First-principles data

SiH3OH/Mo(111)
functional: RPBE//rev-vdW-DF2
remark: the same calculation in rev-vdW-DF2 missed its lab check on binding energies
harmonic free energy of adsorption at 10 Pa (200 °C): 0.10 eV
harmonic free energy of adsorption at 10 Pa (300 °C): 0.35 eV
harmonic free energy of adsorption at 10 Pa (400 °C): 0.60 eV